Calculated properties

compound & symmetry & system & theory & remark & formation energy from the elements [eV/atom] & lab value \\
\hline
indium(II) sulfide & P6₃/mmc & two-dimensional crystal, 1 ML & PET-OMAD-S+D3(BJ) (machine-learned potential) & - & -0.50 & - \\
AlCdGa₃MgO₈ & R3m & - & DFT-LDA & - & -2.47 & - \\
monoclinic gallium monotelluride & C2/m & - & PBE+D3(BJ) & - & -0.32 & formation enthalpy = -78 kJ/mol (298 K, calorimetry) \\
Cs2InBiBr6 & Fm-3m & - & GGA-PBE & - & -1.30 & - \\
ZnBi2Se4 & R-3m & - & PBE+D3(BJ) & - & -0.40 & - \\
N₂OSiTi & Cc & - & GGA-PBE & - & -1.70 & - \\
Se₄SnZr & P2/m & - & r²SCAN & doubtful: it includes the strain energy of another functional's geometry & -0.93 & - \\
Bi₂Li₉Sb & Immm & - & optB88-vdW & doubtful: it includes the strain energy of another functional's geometry & -0.62 & - \\
Al₃CoCu & P3m1 & - & DFT-LDA & doubtful: it includes the strain energy of another functional's geometry & -0.45 & - \\
Nb3CN2 & Immm & - & GGA-PBE & doubtful: it includes the strain energy of another functional's geometry & -0.88 & - \\
Ag₂NiSn & Pmn2₁ & - & vdW-DF-C09 & doubtful: it includes the strain energy of another functional's geometry & 0.06 & - \\
O₄SnV & Cmmm & - & GGA-PBEsol & - & -2.03 & - \\